HfCl4 on Si(111) terminated by one OH group per surface Si atom, coverage 0.87 per nm², intact; r2SCAN+rVV10 (remark: an idealized termination); shortest Hf_ads–O_surf bond distance: 2.20 angstrom; shortest O-H···Cl hydrogen bond length, from surface H to acceptor Cl: 2.13 angstrom; largest Hf-Cl bond length change upon adsorption: 0.186 angstrom
electron-impact cracking of PbF3 gas to PbF2⁺ + F + 2e⁻; r2SCAN-D4//ωB97X-D3(BJ) (remark: not checked against measurements); Eth (thermochemical, 0 K): 12.91 eV
a-In–Ga–Zn–O with cation ratio In:Ga:Zn = 2:1:2, In atom (with a share of the trapped electrons; neighbours O at 2.16, 2.18, 2.32 and 2.36 Å; nearest metal In at 2.90 Å; 5.51 Å from the defect) at interstitial H (charge -1; as a hydroxyl; nearest metals In at 2.6 Å, In at 2.6 Å, Zn at 2.7 Å, Zn at 2.8 Å and Zn at 3.0 Å); LAK on r2SCAN geometries (remark: such values missed their lab check, which had only other elements; a learned potential made the glass; it may ionize in a larger cell; metals trap two of the electrons, and in HSE06 such forms are almost never as stable as charge +1; includes a lasting rearrangement of the glass); ¹¹⁵In quadrupolar coupling constant C_Q: 171 MHz; asymmetry parameter η of the electric field gradient tensor: 0.77
a-Al2O3 with a surface OH coverage of 7.2 per nm², reaction [C2H2N3]H* + MoCl5 → [C2H2N3]MoCl4* + HCl at a full inhibitor layer of 1,2,4-triazole (bound by triazole + OH* → C2H2N3* + H2O; 2.7 per nm²), 1.11 nm² cell; optB88-vdW//r2SCAN+rVV10 (remark: not checked against measurements; one patch of a glass that a learned potential made; the slab has a lower form); transition-state energy referenced to the reactants at infinite separation: 1.00 eV; activation barrier from the adsorbed state: 2.75 eV; reaction energy from the separated reactants to the separated products: 0.69 eV
amorphous BN with sp² bonding, reaction B-N + NH3 → B-NH2 + H-N of one molecule with one B-N bond, at one 1.51 Å bond picked for a low transition state and for a low product, with the attacked B bonded to 3 N, and the leaving N to 3 B at angles of 105° and 135° to the bond; rev-vdW-DF2 on r2SCAN+rVV10 geometries (remark: the same calculation in r2SCAN+rVV10 missed its lab check on reaction energies; the glass is a bond-switching model); energy of reaction from the separated gas molecule and glass, negative when energetically favored: -2.63 eV
gas-phase dissociation GeMe(CF3) → GeMe + CF3; PBE0-D3(BJ)//ωB97X-D3(BJ) (remark: not checked against measurements); bond dissociation energy D_0: 2.65 eV
RuCpEt(CO)2 adsorbed on Si0.5Ge0.5(100)-(2×1), with one H on each dimer atom, coverage 0.82 per nm², intact; RPBE-D3//r2SCAN+rVV10 (remark: not checked against measurements; one random arrangement of the alloy); adsorbate binding energy Eb (more negative = stronger binding): -0.49 eV
solid Al2(C8H20N3)H5 (C8H20N3 has SMILES CN(C)CC[N-]CCN(C)C), molecular crystal, space group P212121, 4 formula units per primitive cell; r2SCAN-D4//rev-vdW-DF2 (remark: the same calculation in rev-vdW-DF2 missed its lab check on differences between like compounds); energy of sublimation in the static-lattice approximation: 105.5 kJ mol⁻¹; enthalpy of sublimation at 298 K, estimated as the static sublimation energy minus 2RT: 100.6 kJ mol⁻¹; static sublimation energy (D4 dispersion term only): 54.5 kJ mol⁻¹
a-In–Ga–Zn–O with cation ratio In:Ga:Zn = 5:1:3, In atom (bonded to 4 O; to 5 O without the defect; 2.53 Å from the defect) at an O vacancy (charge 0; the missing O was bonded to 4 In; nearest metals In at 1.8 Å, In at 2.2 Å, In at 2.3 Å, In at 2.5 Å and In at 3.7 Å); LAK on r2SCAN geometries (remark: such values missed their lab check, which had only other elements; a learned potential made the glass); ¹¹⁵In quadrupolar coupling constant C_Q: 304 MHz
gaseous MoCl4(PMe3), name: tetrachloro(trimethylphosphine)molybdenum; ωB97X-D3(BJ); minimum Mo–Cl distance between central atom and ligand: 2.261 angstrom; longest Mo(center)–Cl(ligand) distance: 2.311 angstrom; interatomic distance d(Mo-P): 2.503 angstrom; smallest Cl–Mo–Cl bond angle: 97 °; maximum Cl-Mo-Cl angle: 119 °; min ∠Cl-Mo-P: 83 °
the gas-phase ion-pair formation e⁻ + SiMe3(OH) → SiMe2(OH)⁺ + CH3⁻ + e⁻; CCSD(T)//ωB97X-D3(BJ) (remark: not checked against measurements); Eth (thermochemical, 0 K): 10.12 eV
bare anatase TiO2(101), surface O atom (bonded to 2 Ti, and to Mo of the adsorbate; level with the adsorbate-free surface's top heavy atom) beside intact adsorbed MoO2Cl2, coverage 0.86 per nm²; HSE06 ΔSCF on r2SCAN+rVV10 geometries (remark: its lab check passed, but had no case like this; partly dissociated, with a bond stretched by over 18%); EB(O 1s) (adsorbate-free surface E_vac = 0, calibrated to one experimental line): 536.33 eV; O 1s binding energy shift relative to the substrate peak: 0.68 eV
alpha-quartz SiO2 (space group P3221), vacancy of O next to a vacancy of Si, charge -2, atom: Si with 5 O at 1.65 to 1.83 Å, 1.8 Å from the defect; PBEsol ΔSCF on r2SCAN geometries (remark: such values missed their lab check; the frozen core may make Si's shifts 10 to 20% too large); binding-energy shift of the Si 2p photoemission peak from its position in the defect-free material: -0.82 eV
thermal ALD-Ir on Ir(111) (precursor: Ir(MeCp)(chd), reactant: O2), doses: 10 Pa for 2 s then 100 Pa for 10 s, with 5 s purges, chd: 1,3-cyclohexadiene; a mean-field microkinetic model on RPBE//rev-vdW-DF2 (worse than guessing on published processes) (remark: this model missed its lab check; the model has no sink for the precursor's carbon, so any that stays limits growth; etching; that may be false, as this functional puts deposition too far uphill; etching may be this functional's error); net GPC (Ir, 100 °C): -40 atoms/nm²; net GPC (Ir, 200 °C): -1300 atoms/nm²; net GPC (Ir, 300 °C): -12000 atoms/nm²; net GPC (Ir, 400 °C): -49000 atoms/nm²
amorphous InGaZnO4 (cooled at 270 K/ps), O atom (bonded to 3 Ga; 3.38 Å from the defect) at interstitial H (charge +1; as a hydroxyl; nearest metals Ga at 2.4 Å, Zn at 2.6 Å, Ga at 2.6 Å, In at 2.7 Å and In at 2.7 Å); DFT (r2SCAN) (remark: not checked against measurements; a learned potential made the glass; without the cell's charged background, about 0.2 eV higher per unit of positive charge; with the core hole its sign may differ); initial-state contribution to the O 1s binding energy shift from the average over O atoms in the defect-free film: -0.01 eV; change in the atom's initial-state O 1s binding energy on introducing the defect: 0.10 eV
H/h-BN (one atom on a pristine free-standing monolayer), where it lands; r2SCAN+rVV10; distance from the centre plane of the sheet: 2.62 angstrom; Bader net charge Q_H: 0.00 e; magnetic moment in the PAW sphere of H: 0.38 μB; minimum guest-to-sheet hydrogen–nitrogen distance r_min: 2.99 angstrom; minimum guest-to-sheet hydrogen–boron distance r_min: 2.99 angstrom; maximum atomic displacement in the sheet: 0.01 angstrom
Al(CH3)3I adsorbate on Al3Ti(110), Al-terminated; rev-vdW-DF2; sum of net atomic Bader charges over the adsorbate: -0.78 e; work function change upon adsorption at one adsorbate per 1.4 nm²: 0.41 eV; ω_max of the adsorbate (harmonic): 3044 cm⁻¹
gaseous TeI4, name: tellurium tetraiodide; ωB97M-V//ωB97X-D3(BJ); cation relaxation energy (E_rearranged − E_neutral geometry): -0.70 eV; energy change on structural relaxation of the anion after vertical electron attachment: -1.13 eV
gaseous TaCl5(SMe2), name: pentachloro(dimethyl sulfide)tantalum; r2SCAN-D4//ωB97X-D3(BJ) (remark: not checked against measurements; DFT may falsely share the charge between the ion's pieces); adiabatic IP (cation fragments into a weakly bound complex): 8.64 eV
elementary step HCOOH* → COOH* + H* on Cl-covered Mo(110) with 5.3 preadsorbed Cl atoms per nm², 1.12 nm² cell; optB88-vdW//rev-vdW-DF2 (remark: the same calculation in rev-vdW-DF2 missed its lab check on clean surfaces' barriers; the barrier may be too high, as the path starts above the reactants' lowest state; the layer rearranges into a higher form than its reference, and a lower one may exist); activation energy of the reverse reaction from the separately adsorbed products: 0.88 eV; change in apparent activation energy relative to the clean surface, both measured from the gas phase: 0.59 eV
vacancy-compensated Ca-doped Pca2₁ ZrO2, Ca on 9.38% of cation sites and vacancies on 4.69% of O sites, stress-free, one quasi-random Zr29Ca3O61 cell, single domain, axis 1 the long one and 3 along the polarization as counted from fluorite; hybrid DFT (HSE06) (remark: not checked against measurements; the polar phase is strongly distorted; functionals disagree widely); piezoelectric coefficient e33: 3.40 C m⁻²
(2×2)-O_hcp/Ru(0001) at θ_O = 0.25, surface Ru atom (bonded to O and 9 Ru, and to O of the adsorbate; 1.1 Å below the adsorbate-free surface's top heavy atom; one of 2 alike) beside intact adsorbed O3, coverage 0.99 per nm²; PBEsol ΔSCF on r2SCAN+rVV10 geometries (remark: at best metastable, as a reacted form is lower); Ru 3d5/2 XPS peak position on a Fermi-referenced binding-energy scale calibrated with one measured line: 280.27 eV; Ru 3d5/2 binding energy shift relative to the substrate peak: 0.28 eV
NbAu2 (space group P6/mmm), (10-10) top surface, current along [0001], single crystal with fully diffuse surfaces; PBEsol + a Boltzmann size-effect model (remark: not checked against measurements; its bulk resistivity comes from a calculation that missed its lab check; the phonons aren't converged; the lattice has imaginary phonons at 295 K in one or more functionals); 295 K resistivity of a square nanowire, 5 nm × 5 nm cross-section: 14.3 uOhm cm; 295 K resistivity of a square nanowire, 10 nm × 10 nm cross-section: 12.4 uOhm cm; 295 K resistivity of a square nanowire, 20 nm × 20 nm cross-section: 11.2 uOhm cm
adsorbed Ta(CH3O)3N species on the N-terminated (10-11) facet of ε-phase TaN; rev-vdW-DF2 (remark: this method missed its lab check); formation energy E_f with respect to solid tantalum and gaseous CH4, H2O, NH3 and H2: -3.38 eV